{"compound": "Fm-3m TiN(100) on I4/mcm Ba3TiS5(001)", "method": "r²SCAN+rVV10 with HSE06 band edges", "remark": "this method failed a lab check: a barrier's change between two metals on one substrate", "electron barrier [eV]": 0.366, "hole barrier [eV]": 1.84}
{"compound": "cubic NdMg2 (110)/SiC (110) (F-43m) interface", "method": "r²SCAN+rVV10 with HSE06 band edges", "remark": "this method failed a lab check: a barrier's change between two metals on one substrate; 4f levels left out", "electron barrier [eV]": 0.735, "hole barrier [eV]": 1.49}
{"compound": "cubic LaPt2 (100)/orthorhombic Ca2Sn (001) interface", "method": "r²SCAN+rVV10 with HSE06 band edges", "remark": "this method failed a lab check: a barrier's change between two metals on one substrate", "electron barrier [eV]": 0.538, "hole barrier [eV]": -0.158}
{"compound": "cubic Ta (100)/cubic RuSi (100) interface, fit 2", "method": "r²SCAN+rVV10 with HSE06 band edges", "remark": "this method failed a lab check: a barrier's change between two metals on one substrate", "electron barrier [eV]": 0.401, "hole barrier [eV]": 0.295}
{"compound": "cubic NiAl (110)/orthorhombic LaYO3 (001) interface", "method": "r²SCAN+rVV10 with HSE06 band edges", "remark": "this method failed a lab check: a barrier's change between two metals on one substrate", "electron barrier [eV]": 2.82, "hole barrier [eV]": 3.54}
{"compound": "Tb contact to CdSe (0001)", "method": "r²SCAN with HSE06 band edges", "remark": "this method failed a lab check: a barrier's change between two contacts on one III–V crystal; this method failed a lab check: a barrier's change between two nitrides or other such compounds on Si or Ge; 4f levels left out", "electron barrier [eV]": -0.548, "hole barrier [eV]": 1.96}
{"compound": "cubic NiSi2 (110)/cubic BaO (100) interface", "method": "r²SCAN+rVV10 with HSE06 band edges", "remark": "this method failed a lab check: a barrier's change between two metals on one substrate", "electron barrier [eV]": 2.43, "hole barrier [eV]": 0.795}
{"compound": "hexagonal Hf (0001)/monoclinic BaBiO3 (20-1) interface", "method": "r²SCAN+rVV10 with HSE06 band edges", "remark": "this method failed a lab check: a barrier's change between two metals on one substrate", "electron barrier [eV]": -0.721, "hole barrier [eV]": 1.31}
{"compound": "Fm-3m LaSe(100) on P-3m1 SrMg2N2(10-11), fit 2", "method": "r²SCAN+rVV10 with HSE06 band edges", "remark": "this method failed a lab check: a barrier's change between two metals on one substrate", "electron barrier [eV]": 0.994, "hole barrier [eV]": 1.95}
{"compound": "tetragonal Pd4S (110)/cubic CdTe (110) interface", "method": "r²SCAN+rVV10 with HSE06 band edges", "remark": "this method failed a lab check: a barrier's change between two metals on one substrate", "electron barrier [eV]": 0.479, "hole barrier [eV]": 0.812}
{"compound": "hexagonal Ru (0001)/tetragonal Ba2HfS4 (001) interface", "method": "r²SCAN+rVV10 with HSE06 band edges", "remark": "this method failed a lab check: a barrier's change between two metals on one substrate", "electron barrier [eV]": -0.957, "hole barrier [eV]": 2.58}
{"compound": "cubic RuAl (111)/rhombohedral YOF (0001) interface", "method": "r²SCAN+rVV10 with HSE06 band edges", "remark": "this method failed a lab check: a barrier's change between two metals on one substrate", "electron barrier [eV]": 3.17, "hole barrier [eV]": 3.49}